Computed values

With HSE06, we obtain for a neutral molybdenum vacancy (VMo) (6-fold site) in ZrMoCN [P3] (relative to the pure elements, supercell of 36 atoms) (remark: doubtful: it includes the strain energy of another functional's geometry) a formation energy of 2.40 eV.